First-principles data

| crystal | symmetry | method | absorption of a small sphere in water (400 to 700 nm) [μm²/μm³] | absorption of a small sphere in water (700 to 1350 nm) [μm²/μm³] |
|---|---|---|---|---|
| Y2ScPt4Ga3 | P-4m2 | r2SCAN | 21 | 6.7 |
| TaW2MoB4 | Pmm2 | r2SCAN | 16 | 4.0 |
| Y4GeBi2Se | P2/m | r²SCAN+rVV10 | 13 | 6.2 |
| Ru2TaSn | I4/mmm | r2SCAN | 4.1 | 3.4 |
| Ag4Au3In | Immm | r2SCAN | 29 | 1.2 |
| Ti4MoPd | P4/mmm | r2SCAN | 14 | 3.9 |
| ZrTi2O | Cmmm | r2SCAN | 14 | 4.2 |
| MgAuZn | P63/mmc | r2SCAN | 17 | 1.7 |